DFT-HSE06 gives the LiLuSTe(11-20) surface (space group P3m1, no. 156) (8.2 Å thin film) an ionisation energy of 5.81 eV. MS0 gives the Al2AsBi(110) surface (space group I-42d, no. 122) (4.3 Å thin film) an ionisation energy of 5.32 eV. HISS gives the (110) surface of Ga2GeSe (space group I-42d) (10.1 Å film) an ionisation energy of 5.40 eV. DFT-PBEsol predicts that the Fr2TeS2(110) surface (space group Cmc2_1, no. 36) (19.2 Å thin film) has an ionisation energy of 3.64 eV. mBEEF gives the MgCd4S5(100) surface (space group I-4m2, no. 119) (8.2 Å thin film) an ionisation energy of 6.50 eV. DFT-PBEsol predicts that the Ba2SnBi2(100) surface (space group Cmc2_1, no. 36) (7.0 Å thin film) (remark: doubtful) has an ionisation energy of 2.97 eV. DFT-r2SCAN gives the PtSnSe(100) surface (space group Pca2_1, no. 29) (6.3 Å thin film) an ionisation energy of 4.54 eV. DFT (LDA) gives the (001) surface of TiSiO4 (space group P-421m) (11.4 Å film) an ionisation energy of 5.53 eV. r2SCAN+D3(BJ) predicts that a free-standing 2D crystal of Ga2SnI6 (space group R3, no. 146) (2-layer-thick film) has an ionisation energy of 5.98 eV. DFT-PBEsol predicts that phosphorus at the sulfur position (next to 1 Hf and 2 Sn) in a sheet of HfSnS4 (with 6.25% phosphorus) (remark: doubtful) has an ionisation energy of 6.46 eV. DFT-r2SCAN predicts that the (010) surface of GaAl4As2Sb3 (space group Cm) (6.3 Å film) has an ionisation energy of 5.24 eV. sX-LDA predicts that a free-standing 2D crystal of InSb3S6 (space group Cmc2_1, no. 36) (layer number N = 1) has an ionisation energy of 6.38 eV. BLYP gives the (010) surface of LaO2 (space group Immm) (13.2 Å film) an ionisation energy of 4.39 eV. DFT-HSE06 predicts that the (110) surface of Cs5AuBr4 (space group I4/mmm) (14.4 Å film) has an ionisation energy of 4.92 eV. HSE06+D3 predicts that a sheet of CdI2-type VBr2 (space group P-3m1) (1 layer) (remark: not the ground state) has an ionisation energy of 6.40 eV. DFT-HSE06 predicts that the Cu2HgGeS3Te(010) surface (space group Cm, no. 8) (4.0 Å thin film) has an ionisation energy of 6.23 eV.